Computed values

We ran DD-RSH-CAM on VO2F (vanadium dioxyfluoride) (P2_1/c) and found that its calculated bandgap difference (lowest direct − fundamental, DD-RSH-CAM) is 0.00 eV.
When the potassium bismuth titanium oxide KBiTi2O6 (R3) is calculated with DD-RSH-CAM with spin-orbit coupling, the calculated bandgap difference (lowest direct − fundamental, DD-RSH-CAM) is 0.23 eV.
When RaTiO3 (P4mm) is calculated with DD-RSH-CAM with spin-orbit coupling, the calculated bandgap difference (lowest direct − fundamental, DD-RSH-CAM) is 0.41 eV.
We ran DD-RSH-CAM on AlVO4 (aluminum orthovanadate) (P-1) and found that its calculated bandgap difference (lowest direct − fundamental, DD-RSH-CAM) is 0.04 eV.
When perovskite barium tin oxide is calculated with DD-RSH-CAM with spin-orbit coupling, the calculated bandgap difference (lowest direct − fundamental, DD-RSH-CAM) is 0.33 eV.
When BeSeO4 (beryllium selenate) (P3_121) is calculated with DD-RSH-CAM with spin-orbit coupling, the calculated bandgap difference (lowest direct − fundamental, DD-RSH-CAM) is 0.14 eV.
When NH4In4I5 (P-4) is calculated with DD-RSH-CAM with spin-orbit coupling, the calculated bandgap difference (lowest direct − fundamental, DD-RSH-CAM) is 0.25 eV.
When Y2CF2 (P-3m1) is calculated with DD-RSH-CAM with spin-orbit coupling, the calculated bandgap difference (lowest direct − fundamental, DD-RSH-CAM) is 0.19 eV.
We ran DD-RSH-CAM with spin-orbit coupling on Cd2MgGeTe2Se2 (P3m1) and found that its calculated bandgap difference (lowest direct − fundamental, DD-RSH-CAM) is 0.46 eV.
We ran DD-RSH-CAM on KVCl6 (I-4) and found that its calculated bandgap difference (lowest direct − fundamental, DD-RSH-CAM) is 0.02 eV.
When WSi2N4 (P-6m2) is calculated with DD-RSH-CAM with spin-orbit coupling, the calculated bandgap difference (lowest direct − fundamental, DD-RSH-CAM) is 0.03 eV.
We ran DD-RSH-CAM with spin-orbit coupling on SrGeO3 (strontium germanate) (P-1) and found that its calculated bandgap difference (lowest direct − fundamental, DD-RSH-CAM) is 0.00 eV.
When Al2S3 (aluminium sulphide) (Imm2) is calculated with DD-RSH-CAM, the calculated bandgap difference (lowest direct − fundamental, DD-RSH-CAM) is 0.00 eV.
We ran DD-RSH-CAM on cristobalite-type boron phosphate and found that its calculated bandgap difference (lowest direct − fundamental, DD-RSH-CAM) is 0.25 eV.
We ran DD-RSH-CAM with spin-orbit coupling on Bi4As4O11S (Pc) and found that its calculated bandgap difference (lowest direct − fundamental, DD-RSH-CAM) is 0.18 eV.
We ran DD-RSH-CAM with spin-orbit coupling on RbSc2F7 (Cmmm) and found that its calculated bandgap difference (lowest direct − fundamental, DD-RSH-CAM) is 0.04 eV.
We ran DD-RSH-CAM with spin-orbit coupling on Cd4MgGe2Te4Se3 (P3m1) and found that its calculated bandgap difference (lowest direct − fundamental, DD-RSH-CAM) is 0.06 eV.
We ran DD-RSH-CAM on the sodium beryllium oxide Na6BeO4 (P6_3mc) and found that its calculated bandgap difference (lowest direct − fundamental, DD-RSH-CAM) is 0.00 eV.
We ran DD-RSH-CAM with spin-orbit coupling on cubic pyrochlore bismuth pyrotitanate and found that its calculated bandgap difference (lowest direct − fundamental, DD-RSH-CAM) is 0.00 eV.
We ran DD-RSH-CAM with spin-orbit coupling on Na3Li3As2 (Cmce) and found that its calculated bandgap difference (lowest direct − fundamental, DD-RSH-CAM) is 0.00 eV.
When CH2BN (Pmm2) is calculated with DD-RSH-CAM, the calculated bandgap difference (lowest direct − fundamental, DD-RSH-CAM) is 0.05 eV.
We ran DD-RSH-CAM on zinc blende aluminum nitride and found that its calculated bandgap difference (lowest direct − fundamental, DD-RSH-CAM) is 0.85 eV.
When the calcium lead sulfide Ca2PbS3 (P-3m1) is calculated with DD-RSH-CAM with spin-orbit coupling, the calculated bandgap difference (lowest direct − fundamental, DD-RSH-CAM) is 0.00 eV.
We ran DD-RSH-CAM with spin-orbit coupling on the zirconium tin oxide ZrSn2O6 (Cmmm) and found that its calculated bandgap difference (lowest direct − fundamental, DD-RSH-CAM) is 0.00 eV.